Calculated properties

At the r2SCAN level, the (011) surface of LaY7O12 in I212121 (ending in O over LaO, from the bulk band edges) shows a VBM depth below vacuum of 4.82 eV.

At the r2SCAN+rVV10 level, an InAgSeS(011) slab in I2₁2₁2₁, no. 24 (outermost layer S, subsurface In, from the bulk band edges) shows a VBM depth below vacuum of 5.88 eV.

According to r2SCAN, an ordered In₁.₇₅Ga₀.₂₅O₃(110) slab in C2/c, no. 15 (outermost layer InO₃, subsurface 2 In, from the bulk band edges) has a VBM depth below vacuum of 6.24 eV.

At the r2SCAN level, an ordered MgSe₀.₅S₀.₅(10-10) slab in P3m1, no. 156 (outermost layer MgS, subsurface MgSe, from the bulk band edges) shows a VBM depth below vacuum of 6.28 eV.

According to HSE06, an α-beryllium bromide(110) slab (outermost layer Br, subsurface Br and 2 Be, from the bulk band edges) has a VBM depth below vacuum of 7.80 eV.

At the HSE06 level, a Cu₂Te₂O₅Cl₂(100) slab in P-4, no. 81 (outermost layer half a plane of O, subsurface Cl, from the bulk band edges) shows a VBM depth below vacuum of 8.17 eV.

At the r2SCAN level, the (110) surface of Cd2SnGeP4 in I-4 (ending in CdGeP2 over P, from the bulk band edges) shows a VBM depth below vacuum of 5.44 eV.

According to r2SCAN, a CrInO₄F(001) slab in C2/m, no. 12 (outermost layer O, subsurface Cr, from the bulk band edges) has a VBM depth below vacuum of 9.04 eV.